{"compound": "Al8SbAs7", "space_group": "F-43m", "system": "Cu on Al's site, an ordered alloy, on the 16e site with 3 As + 1 Sb neighbours at a mean 2.49 Å", "method": "hybrid DFT (HSE06)", "remark": "this charge state isn't settled", "distance between Cu and its nearest neighbor As in the -2 charge state [Å]": 2.38, "Δr(Cu) from the lattice site, q = -2 [Å]": 0.12}